BEEF-vdW predicts that the (100) surface of Cd5S2Se3 [Imm2] (8.5 Å film) has an electron affinity χ of 4.56 eV.
HSE12 predicts that a (11-20) slab of trigonal Ga2Al2NP3 [P3m1] (9.2 Å slab) has a theoretical min. direct gap of 2.663 eV.
DFT-PBEsol gives scandium at the titanium position in cubic Ti4Co7Ge6 [Im-3m] (substitution level 1/8) a D(E) averaged from about 0.4 eV below to about 0.4 eV above EF of 0.672 states/eV per atom.
vdW-DF3-opt2 predicts that the (110) surface of SnTe2 [Pa-3] (5.3 Å film) has an ionization potential of 4.98 eV.
PET-OMat-S (machine-learned potential) gives tetragonal FePtPdNi [I-4m2] a lowest zone-center optical phonon frequency (negative if imaginary) of 127.3 cm-1.
DFT (r2SCAN) predicts that the (110) surface of Mg3Zn2In [P4/mmm] (9.2 Å film) has a work function φ of 3.79 eV.
PBEsol+DMFT predicts that tetragonal Cu2CrSnS4 [P-42m] has a largest long-lived d-shell local moment in the paramagnetic state of 4.195 μ_B and a largest equal-time local magnetic moment of any d shell of 4.296 μ_B.
DFT-PBEsol predicts that rhombohedral Ta2NbWC4 [R3m] has a heat of formation of -0.46 eV atom⁻¹.